Simulation summary

DFT-PBEsol run on In2YAlN4 [Pm] finished: Y-site bond length averaged over the 4 nearest neighbours = 2.244 Å
DFT-r2SCAN run on ordered In0.5Ga0.5YN2 [Pm] finished: Y-site bond length averaged over the 4 nearest neighbours = 2.226 Å
DFT-PBE run on Ga3YN4 [Cm] finished: Y-site bond length averaged over the 4 nearest neighbours = 2.190 Å
DFT-PBE run on YAl2BN4 [Pm] finished: Y-site bond length averaged over the 4 nearest neighbours = 2.379 Å
DFT-PBEsol run on YGaN2 [Cm] finished: Y-site bond length averaged over the 4 nearest neighbours = 2.231 Å
DFT-PBE run on In4YAl3N8 [Cm] finished: Y-site bond length averaged over the 4 nearest neighbours = 2.230 Å
DFT-PBE run on In2Y3Al3N8 [Pm] finished: Y-site bond length averaged over the 4 nearest neighbours = 2.269 Å